{"formula": "Ni₂RhSb", "sg": "I4̄m2", "xc": "DFT (r2SCAN)", "worst-axis resistivity scaling figure of merit ρ0 × λ [×10⁻¹⁶ Ω m²]": 13.1}
{"formula": "CrPtRh₄", "sg": "Pmmm", "xc": "DFT (r2SCAN)", "N_3d(EF) of Cr in states/(eV·Cr atom)": 0.74, "N_4d(EF) of Rh in states/(eV·Rh atom)": 1.27, "N_5d(EF) of Pt in states/(eV·Pt atom)": 0.73}
{"formula": "CuLa₅S₈", "sg": "I4̄", "xc": "DFT (r2SCAN)", "m* of holes parallel to the (001) plane [mₑ]": 1.3}
{"formula": "CuSb₂Tb", "sg": "P4/nmm", "xc": "DFT (r2SCAN)", "mean interband ε″ (800–2500 nm)": 17}